First-principles data

SnSi₃ (P6̄m2) was studied in GFN1-xTB (tight binding), where its atomic volume equals 24 Å3/atom.